Simulation summary

dimer-reconstructed Si(100)-(2×1) surface with each dimer atom capped by one H, etch step H2O2(g) → H2O (near the surface, with no covalent bond to it) + O (on its neighbour Si and the site's own Si), with the surface's Si-Si (the named bond) parted (the first reaction of H2O2 near the Si-Si back bond of (*Si)2SiF2; once the site has reacted with 1 HF), surface area of 1.18 nm² per cell by r²SCAN+rVV10 => zero-point vibrational energy correction to the barrier from the adsorbed state -0.05 eV, ZPE correction to the transition-state energy (vs. separated reactants) -0.01 eV, zero-point correction to the adsorption energy before reaction 0.04 eV, zero-point vibrational energy correction to the reaction energy, separated reactants to product 0.04 eV
α-cristobalite SiO2(101) with 4.9 single Si-OH groups per nm², reaction O-HfCl3* + H2O + H2O → O-HfCl2(OH)* + HCl + H2O (co-reactant's ligand exchange; following O-H* + HfCl4 → O-HfCl3* + HCl; the grafted Hf is bonded to one O and one OH of the surface), A = 1.63 nm² per surface cell by r²SCAN+rVV10 (remark: the saddle may be that of another motion) => zero-point correction to E_a from the adsorbed state -0.14 eV, ZPE correction to the transition state energy, referenced to the separated reactants 0.10 eV
Si0.5Ge0.5(100)-(2×1), with one H on each dimer atom, etch step (*Ge)2SiF2 + HF(g) → (*Ge)SiF3 + *GeH (HF breaking the Si-Ge back bond; once the site has reacted with 1 HF), starting geometry around one Si atom: Si-F bonds of 1.60 and 1.60 Å, Si-Ge bonds of 2.37 and 2.37 Å, in a cell of 1.22 nm² by r²SCAN+rVV10 (remark: one random arrangement of the alloy) => zero-point vibrational energy correction to the barrier from the adsorbed state -0.14 eV, ZPE correction to the transition-state energy (vs. separated reactants) -0.07 eV, zero-point correction to the adsorption energy before reaction 0.06 eV, zero-point vibrational energy correction to the reaction energy, separated reactants to product 0.02 eV
β-phase Si3N4 (0001) surface functionalized with NH2 at 6.0 groups/nm² and NH at 6.0 groups/nm², etch step (*N)2(*NH)SiBr + HF(g) + H2O(g) → (*N)2SiBrF···*NH2 + H2O(g) (HF adding across the Si-N back bond (to *NH), with H2O as the proton's relay), simulation cell of 1.50 nm² by r²SCAN+rVV10 => ZPE(TS) − ZPE(adsorbed reactant) -0.11 eV, zero-point energy correction to the TS energy with respect to the isolated reactants 0.07 eV, ΔZPE for co-adsorption of both molecules prior to reaction 0.18 eV
bare Mo(110), reaction F* + BF2* → BF3 (ligand's removal by a reducing agent's fragment; following BF3 → BF2* + F*; the grafted B is bonded to two Mo of the surface), 1.12 nm² cell by r²SCAN+rVV10 => zero-point correction to the activation barrier 0.00 eV, change in the reaction energy on including ZPE, with the products fully separated 0.06 eV
hydroxylated monoclinic HfO2(-111), with 2.3 terminal OH and 2.3 bridging OH per nm², reaction O-H* + Si(OEt)4 → O-Si(OEt)3* + EtOH (first ligand exchange), 1.31 nm² cell by r²SCAN+rVV10 => zero-point correction to E_a from the adsorbed state -0.10 eV, ZPE correction to the transition state energy, referenced to the separated reactants -0.08 eV, zero-point energy correction to the adsorption energy before reaction 0.02 eV, zero-point energy correction to the reaction energy from the separated reactants to the separated products -0.04 eV
Cl-passivated Ge(110), reaction H2(g) + Cl* → H* + HCl(g) (exchange with a surface group; the two bonds swap partners) at a surface Ge atom, A = 1.36 nm² per surface cell by r²SCAN+rVV10 (remark: includes the strain of a crowded layer) => zero-point correction to E_a from the adsorbed state 0.05 eV, ZPE correction to the transition state energy, referenced to the separated reactants 0.07 eV, zero-point energy correction to the adsorption energy before reaction 0.02 eV, zero-point energy correction to the reaction energy from the separated reactants to the separated products 0.07 eV